Computed values

Al3PAs2 (space group Cc)
functional: DFT-PBE
remark: doubtful: it includes the strain energy of another functional's geometry
formation energy per atom: -0.54 eV atom⁻¹

Hg2ZnS2Se (space group P3m1)
functional: PET-OMat-S+D3(BJ) (machine-learned potential)
formation energy per atom: -0.34 eV atom⁻¹

KSbSe2 (space group P2/c, monoclinic)
functional: PET-MAD-S 1.6 (machine-learned potential)
formation energy per atom: -0.83 eV atom⁻¹

B31 nickel monosilicide
functional: DFT (r2SCAN)
remark: doubtful: it includes the strain energy of another functional's geometry
formation energy per atom: -0.47 eV atom⁻¹
measured: formation enthalpy = -85.772 kJ/mol

RuCo2NiSi8 (space group Cmmm, orthorhombic)
functional: DFT (r2SCAN)
formation energy per atom: -0.38 eV atom⁻¹

1T-vanadium ditelluride
functional: PBE+D3(BJ)
formation energy per atom: -0.30 eV atom⁻¹

Hf4TiS10 (space group C2/m, monoclinic), 2D form, 1L nanosheet
functional: DFT (LDA)
remark: doubtful: it includes the strain energy of another functional's geometry
formation energy per atom: -1.67 eV atom⁻¹

Cr5NbC6 (space group Pmmm, orthorhombic)
functional: DFT-PBEsol
formation energy per atom: 0.01 eV atom⁻¹

ZrSSe (space group P3m1, trigonal)
functional: PBE+D3(BJ)
formation energy per atom: -1.50 eV atom⁻¹

rock-salt InP (space group Fm-3m)
functional: DFT-PBE
formation energy per atom: -0.01 eV atom⁻¹
measured: InP (F-43m): formation enthalpy = -88.7 kJ/mol (298 K)

InGaAlN3 (space group P3m1, trigonal)
functional: DFT (LDA)
remark: doubtful: it includes the strain energy of another functional's geometry
formation energy per atom: -0.82 eV atom⁻¹

Sc6GaTe2 (space group P-62m, hexagonal)
functional: DFT (r2SCAN)
formation energy per atom: -0.82 eV atom⁻¹